First-principles data

At the GGA-PBEsol level, HfNb2Mo8 (C2/m) shows a density of states within about 0.4 eV of the Fermi level of 0.590 states/eV per atom.